Calculated properties

HISS gives a neutral Ta vacancy (next to 7 Al, 5 Ni and 2 Ta) in Al6Ni3NbTa2 (space group Cm, monoclinic) (36-atom cell) an electronic density of states near the Fermi level (within about 0.4 eV) of 0.417 states/eV per atom.